DFT results

α-alumina (space group No. 167), substitutional Nb on the Al site (Nb_Al), charge 0, spin 1, about C3 symmetry, nucleus: Al with 6 O at 1.84 to 2.01 Å, 2.78 Å from the atom with the most spin; HSE06 hybrid DFT; ²⁷Al CQ 3.49 MHz; quadrupole asymmetry parameter 0.00; atomic spin population (Voronoi partitioning) 0.001 electrons
w-aluminum nitride, substitutional Zr on the Al site paired with substitutional Hf on the Al site (Zr_Al–Hf_Al), charge +1, spin 1/2, about C1 symmetry, nucleus: Al with 4 N at 1.88 to 1.90 Å, 5.43 Å from the atom with the most spin, mean of 2 alike; DD-PBE0 on HSE06 geometries; ²⁷Al CQ 2.54 MHz; atomic spin population (Voronoi partitioning) 0.004 electrons